Computed values

compound & symmetry & system & method & ΔE$_{f}$ [eV/atom] & expt. \\
\hline
Pt$_{3}$Sn$_{2}$ & P6$_{3}$/mmc, hexagonal & - & r2SCAN & -0.41 & - \\
Sr7GaRu8F48 & P1 & - & r2SCAN & -2.77 & - \\
C$_{4}$MoTa$_{4}$ & P3m1, trigonal & - & r2SCAN & -0.59 & - \\
N$_{2}$SbTh$_{2}$ & I4/mmm, tetragonal & - & r2SCAN & -1.75 & - \\
CsSc3Te4 & P63/mmc & - & r2SCAN & -1.37 & - \\
AsS$_{2}$Te & P1, triclinic & - & r2SCAN & -0.06 & - \\
N$_{3}$TaZn$_{2}$ & Cmc2$_{1}$, orthorhombic & - & HSE06+D3 & -0.58 & - \\
CaGaP & Pnma, orthorhombic & - & r²SCAN+rVV10 & -0.95 & - \\
RbNa2Ag3P2 & R-3m & - & r²SCAN+rVV10 & -0.35 & - \\
Ge$_{64}$Pt & R$\bar{3}$m, rhombohedral & - & r²SCAN+rVV10 & 0.03 & - \\
MoSi2-type AlAu$_{2}$ & - & nonmagnetic calculation & r2SCAN & -0.31 & AlAu2 (γ): formation enthalpy = -104.7 kJ/mol \\
Ni$_{16}$O$_{48}$Sn$_{15}$W & R3, rhombohedral & - & r²SCAN+U & -1.62 & - \\